DFT results

Q: What does WC give for a (001) slab of Pt2GaSi in #11 (12.5 Å thick film)?
A: The WF is 3.95 eV.